Rb2Na2BaP2 (space group R-3m, #166) by r2SCAN -> formation enthalpy -0.6 eV per atom